First-principles data

- Rb2SrSn2Se4 (C2/m): r²SCAN average distance d_avg from Sn to the 3 nearest atoms 2.741 Å
- ordered Hf0.2Ti0.8S2 (C2/m), -1.6% biaxial strain parallel to (001): r2SCAN+rVV10 first-shell S bond distance (max.) 2.530 Å, out-of-plane strain normal to (001) 1.459 %
- ScZrRhCu (F-43m), +2.25% biaxial strain parallel to (001): vdW-DF3-opt2 atomic volume 17.2 Å³ per atom
- WO3 (Pbcn), under uniaxial strain of -0.5% in the [100] direction: LDA theoretical energy band gap 1.36 eV [experiment: WO3 (P21/c): band gap 2.7 eV (n-type)]